Simulation summary

Formula & Case & Method & Remark & Average S-Hf bond length to the surface [Å] & Mean charge of a molecule's largest adsorbed fragment from Bader analysis [e] & Shift in the slab cell's dipole moment on inhibitor coverage, relative to the uninhibited surface (positive end towards vacuum counted as positive) [e Å] \\
\hline
amorphous HfO2 bearing 6.7 fluorine atoms per square nanometer & inhibitor layer of butanethiol (bound by BuSH + F* → C4H9S* + HF), inhibitor coverage 0.8 nm⁻² (molecules), 1.19 nm² cell & r2SCAN+rVV10 & one patch of a glass that a learned potential made; sensitive to the site; the slab has a lower form; this layer may not form & 2.66 & -0.57 & 0.24 \\